* W substituting for Ti at the coincidence interface of C54 TiSi2(001) with Si-terminated 3C-SiC(111), substituting on the most open Ti site, one solute atom per 0.59 nm², matched at 3:7 surface cells, rotated by 10.7°, SiC strained by 1.6% and 1%, with a the shortest axis and c the longest: r2SCAN (remark: not checked against measurements; an idealized interface, with no sites tried inside the SiC) E$_{seg}$ relative to a substitutional site in bulk TiSi$_{2}$ (negative if bound) 0.52 eV